Computed values

| formula | method | segregation energy with respect to a bulk site [eV] | change in n-type Schottky barrier height [eV] |
|---|---|---|---|
| Se in a void of the film (site 3, with 3 Ti, 2 Ge and 2 Si as neighbours) at a contact of amorphous Ti0.50(Si,Ge)0.50 on Si0.5Ge0.5, sample 17 | HSE06 with spin–orbit coupling | -2.51 | -0.069 |
| C-doped a-Ti0.50Si0.50/Si contact (sample 7, dopant on Si site 3 in plane 3, with 4 Si neighbors) | HSE06 with spin–orbit coupling | -0.1 | 0.092 |
| S-for-Si substitution at plane 4, site 8 (4-fold coordinated by Si) in wide sample 7 of the a-Ti0.50Si0.50-on-Si contact | HSE06 (VASP, unrelaxed) | -0.53 | -0.703 |
| Sn for Si in the film (site 1, with 1 Ti and 3 Si as neighbours) at a contact of amorphous Ti0.50Si0.50 on Si, sample 10 | HSE06 with spin–orbit coupling | -0.18 | -0.02 |